DFT results

With r²SCAN-D4//rev-vdW-DF2, we obtain for the sublimation 1/2 Ga2(CH2SiMe3)4(dmae)2(s) → GaC12H32NOSi2(g) (CH2SiMe3 has SMILES C[Si](C)(C)[CH2-]) (molecular crystal, space group C2/c, 2 formula units per primitive cell, hypothetical packing copied from the In analogue) (remark: the same calculation in rev-vdW-DF2 missed its lab check on differences between like compounds) a sublimation energy excluding zero-point and thermal contributions of 118.9 kJ/mol and a heat of sublimation at 298 K (approximated as static energy − 2RT) of 114.0 kJ/mol.

With r²SCAN+rVV10//rev-vdW-DF2, we obtain for the sublimation In2(NHtBu)2(NMe2)4(s) → In2(NHtBu)2(NMe2)4(g) (molecular crystal, space group P21/c, 2 formula units per primitive cell, hypothetical packing copied from the Al analogue) (remark: the same calculation in rev-vdW-DF2 missed its lab check on differences between like compounds; the real compound may be bridged, and far less volatile) a sublimation energy excluding zero-point and thermal contributions of 148.8 kJ/mol and a heat of sublimation at 298 K (approximated as static energy − 2RT) of 143.9 kJ/mol.